DFT results

Compound & Space group & System & Theory & Result \\
\hline
Fe2PVO7 & - & (010) film, about 8 Å thick ({11-20} on the underlying hexagonal axes), with S for the outermost O & r²SCAN & largest local spin magnetic moment μ_spin 3.661 μ_B \\
MgSn2 & R32, No. 155 & Mn-for-Mg substitution (Mn_Mg), 1 in 8 & GGA-PBEsol & unit-cell parameter a 5.674 Å; lattice parameter c 15.71 Å; average distance from the dopant site to its 12 nearest neighbors 3.252 Å; atomic volume change ΔΩ/Ω_0 -1.016 % \\